DFT results

formula, space group, system, theory, result, lab value
CuInSeS, "I2_12_12_1, orthorhombic", temperature: 300, HSE06, lattice thermal conductivity in its best direction at 300 K by the Boltzmann equation in HSE06 5.91 W/(m K); mean lattice thermal conductivity with one isotope of each element at 300 K by the Boltzmann equation in HSE06 5.77 W/(m K); share of the heat-carrying phonons' scattering that is by four-phonon collisions at 300 K by the Boltzmann equation in HSE06 16.6 %; free path beyond which half of the heat is carried at 300 K by the Boltzmann equation in HSE06 211.0 nm; lattice thermal conductivity along a at 300 K by the Boltzmann equation in HSE06 5.91 W/(m K); lattice thermal conductivity along b at 300 K by the Boltzmann equation in HSE06 5.58 W/(m K), -
CuPt-ordered GaAlAs2, -, -, HSE06, lattice thermal conductivity in its best direction at 300 K by the Boltzmann equation in HSE06 46.08 W/(m K), -
CaCd4O5, "P-6m2, hexagonal", -, HSE06, lattice thermal conductivity in its best direction at 300 K by the Boltzmann equation in HSE06 14.09 W/(m K), -
Lu2(CN2)3, R-3c, temperature: 300, HSE06, lattice thermal conductivity in its best direction at 300 K by the Boltzmann equation in HSE06 5.39 W/(m K); mean lattice thermal conductivity with one isotope of each element at 300 K by the Boltzmann equation in HSE06 3.93 W/(m K); share of the heat-carrying phonons' scattering that is by four-phonon collisions at 300 K by the Boltzmann equation in HSE06 36.9 %; free path beyond which half of the heat is carried at 300 K by the Boltzmann equation in HSE06 23.3 nm; lattice thermal conductivity along a at 300 K by the Boltzmann equation in HSE06 3.20 W/(m K); lattice thermal conductivity along b at 300 K by the Boltzmann equation in HSE06 3.20 W/(m K), -
chalcopyrite silver gallium telluride, -, temperature: 300, HSE06, lattice thermal conductivity in its best direction at 300 K by the Boltzmann equation in HSE06 2.09 W/(m K); mean lattice thermal conductivity with one isotope of each element at 300 K by the Boltzmann equation in HSE06 2.09 W/(m K); share of the heat-carrying phonons' scattering that is by four-phonon collisions at 300 K by the Boltzmann equation in HSE06 21.5 %; free path beyond which half of the heat is carried at 300 K by the Boltzmann equation in HSE06 103.1 nm; lattice thermal conductivity along a at 300 K by the Boltzmann equation in HSE06 2.09 W/(m K); lattice thermal conductivity along b at 300 K by the Boltzmann equation in HSE06 2.09 W/(m K), "thermal conductivity = 1 W/(m K) (chalcopyrite, 300 K)"
stannite-type copper magnesium tin sulfide, -, -, HSE06, lattice thermal conductivity in its best direction at 300 K by the Boltzmann equation in HSE06 5.61 W/(m K), -
CsHoZnTe3, "Cmcm, orthorhombic", -, HSE06, lattice thermal conductivity in its best direction at 300 K by the Boltzmann equation in HSE06 1.27 W/(m K), -
SrBi2O6, "P-31m, trigonal", -, HSE06, lattice thermal conductivity in its best direction at 300 K by the Boltzmann equation in HSE06 7.70 W/(m K), -
TlYTe4, "P4/nbm, tetragonal", -, HSE06, lattice thermal conductivity in its best direction at 300 K by the Boltzmann equation in HSE06 0.76 W/(m K), -
Mg2SnSiP4, "I-4, tetragonal", temperature: 300, HSE06, lattice thermal conductivity in its best direction at 300 K by the Boltzmann equation in HSE06 17.38 W/(m K); mean lattice thermal conductivity with one isotope of each element at 300 K by the Boltzmann equation in HSE06 18.14 W/(m K); share of the heat-carrying phonons' scattering that is by four-phonon collisions at 300 K by the Boltzmann equation in HSE06 5.8 %; free path beyond which half of the heat is carried at 300 K by the Boltzmann equation in HSE06 227.6 nm; lattice thermal conductivity along a at 300 K by the Boltzmann equation in HSE06 17.38 W/(m K); lattice thermal conductivity along b at 300 K by the Boltzmann equation in HSE06 17.38 W/(m K), -
BaMg5As4, "P-3m1, trigonal", temperature: 300, HSE06, lattice thermal conductivity in its best direction at 300 K by the Boltzmann equation in HSE06 1.47 W/(m K); mean lattice thermal conductivity with one isotope of each element at 300 K by the Boltzmann equation in HSE06 1.47 W/(m K); share of the heat-carrying phonons' scattering that is by four-phonon collisions at 300 K by the Boltzmann equation in HSE06 16.4 %; free path beyond which half of the heat is carried at 300 K by the Boltzmann equation in HSE06 6.6 nm; lattice thermal conductivity along a at 300 K by the Boltzmann equation in HSE06 1.47 W/(m K); lattice thermal conductivity along b at 300 K by the Boltzmann equation in HSE06 1.47 W/(m K), -
MgInAlS4, P4122, temperature: 300, HSE06, lattice thermal conductivity in its best direction at 300 K by the Boltzmann equation in HSE06 5.50 W/(m K); mean lattice thermal conductivity with one isotope of each element at 300 K by the Boltzmann equation in HSE06 5.41 W/(m K); share of the heat-carrying phonons' scattering that is by four-phonon collisions at 300 K by the Boltzmann equation in HSE06 6.2 %; free path beyond which half of the heat is carried at 300 K by the Boltzmann equation in HSE06 224.2 nm; lattice thermal conductivity along a at 300 K by the Boltzmann equation in HSE06 5.34 W/(m K); lattice thermal conductivity along b at 300 K by the Boltzmann equation in HSE06 5.34 W/(m K), -